Zr2S3(010) (C2/m, no. 12), 21.4 Å thick by PBEsol -> surface energy 0.77 J/m2
PbSnSe2(100) (P4/nmm, no. 129), 4.4 Å thick by PET-MAD-S 1.6 (machine-learned potential) -> surface energy 0.20 J/m2
SrInClBr2(010) (P21/m, no. 11), 14.1 Å thick by r2SCAN -> surface energy 0.21 J/m2
Ag9Cu(110) (Pmmm, no. 47), 4.6 Å thick by EAM (force field) -> surface energy 0.87 J/m2
EuC2 (I4/mmm), (100) surface, 7.6 Å film by r2SCAN -> surface energy 1.02 J/m2
Mg3ZnAl3Ge2(10-10) (P-62m, no. 189), 11.7 Å thick by r²SCAN+rVV10 -> surface energy 0.92 J/m2
InAl4As4Sb(11-20) (R3m, no. 160), 8.3 Å thick by PET-OMAD-S+D3(BJ) (machine-learned potential) -> surface energy 0.89 J/m2
Ag5Cu3(100) (I4mm, no. 107), 3.9 Å thick by HSE06 (remark: doubtful: it includes the strain energy of another functional's geometry) -> surface energy 0.97 J/m2